WSeS (tungsten sulfoselenide) (space group P-3m1, No. 164), (4+4) SL by PBE+D3(BJ) => atomic volume 18.6 Å³ per atom
W4AlTi (space group Cmmm, No. 65), (1+1) SL by r2SCAN+rVV10 (remark: doubtful: it includes the strain energy of another functional's geometry) => formation energy 0.00 eV atom⁻¹
Ti2NbVSi3Pd (space group Pmmm, No. 47), (2+2) SL by DFT-PBEsol => electronic DOS in a window of about ±0.4 eV centered on the Fermi energy 0.679 states/eV per atom
alpha-titanium by AM05 => electronic DOS in a window of about ±0.4 eV centered on the Fermi energy 1.195 states/eV per atom